Calculated properties

## O-site vacancy in a low-density amorphous InGaZnO₄ model (4.75 g/cm³), sample #4, 168 atoms
DD-PBE0 results
remark: a learned potential made the glass; not checked against measurements; corrected for the glass's own relaxation
transition level below conduction band (+2/0, between each charge's most stable site): 0.69 eV

## O interstitial in 4:1:1 (In:Ga:Zn) amorphous In-Ga-Zn oxide, at a site where it rests at charge 0 as a peroxide ion, with O bonded to In at 2.32 Å, In at 2.35 Å, Zn at 2.49 Å, and O bonded to In at 2.24 Å, In at 2.27 Å, In at 2.62 Å
HSE06 (relaxed in HSE06) results
remark: a learned potential made the glass; not checked against measurements, and a related check on crystals missed; the RPA puts such levels lower in energy; one site in one model; includes a lasting rearrangement of the glass
transition level below conduction band (0/-2): 0.62 eV